Simulation summary

## CdAlSbS (Pca2₁, no. 29), gap: G0W0, wavelength: 589, thickness: 30
r2SCAN with independent particles and G0W0's gap, at long wavelengths results
long-wavelength refractive index (IPA): 2.71
independent-particle birefringence Δn in the long-wavelength limit: 0.125

## YBiCr₂O₈ (F222, no. 22), gap: HSE06, wavelength: 193, thickness: 500
r2SCAN+U with independent particles and HSE06's gap, at long wavelengths results
long-wavelength refractive index (IPA): 2.47
independent-particle birefringence Δn in the long-wavelength limit: 0.543

## SrV3O7 (Pmmn), gap: own, wavelength: 589, thickness: 500
r2SCAN+U with independent particles and r2SCAN+U's gap, at long wavelengths results
long-wavelength refractive index (IPA): 2.07
independent-particle birefringence Δn in the long-wavelength limit: 0.274

## HfGeO₄ (I4₁/a, no. 88), gap: HSE06, wavelength: 589, thickness: 500
r2SCAN+rVV10 with independent particles and HSE06's gap, at long wavelengths results
long-wavelength refractive index (IPA): 2.00
independent-particle birefringence Δn in the long-wavelength limit: 0.047